With PBE+D3, we obtain for a slab model of the (001) surface of NaTl (≈8-Å-thick layer) a N(E) within ~0.2 eV of E<sub>F</sub> of 0.666 states/eV per atom.